DFT results

Ti$_{2}$Ga (P6$_{3}$/mmc) | r²SCAN | G 71 GPa | elastic modulus (E) 178 GPa